DFT results

[r2SCAN+rVV10] AcAgBr₅Tl [C2/c]: theoretical smallest direct gap = 3.66 eV, theoretical SOC-corrected band gap = 3.37 eV
[r²SCAN] Ni₂Pd₂Sb₄Ti₃ [Pm]: average partial charge on titanium by Bader partitioning = 1.36 e, average partial charge on nickel by Bader partitioning = -0.44 e, average partial charge on palladium by Bader partitioning = -0.65 e, average partial charge on antimony by Bader partitioning = -0.48 e